Simulation summary

| compound | case | functional | remark | result |
|---|---|---|---|---|
| Ru in place of one N atom 2.4 Å below the N-terminated ε-TaN(10-11) surface | Ru relaxes off the site | rev-vdW-DF2 | this method missed its lab check on pure metals; metastable, as a structure with a displaced host atom lies over 1 eV lower | substitution energy (Ru taken from solid Ru, N returned to gaseous NH3 minus 3/2 H2) 6.34 eV; E_segr from a like site at 4.8 Å depth to this site (negative if exothermic) -0.61 eV |
| Mo(111) slab with a single Zn-for-Mo substitution at 0.7 Å depth | - | rev-vdW-DF2 | this method missed its lab check on pure metals | E_sub (Zn replacing Mo, solid Zn and Mo as references) -0.09 eV; E_segr from a like site at 5.2 Å depth to this site (negative if exothermic) -1.02 eV |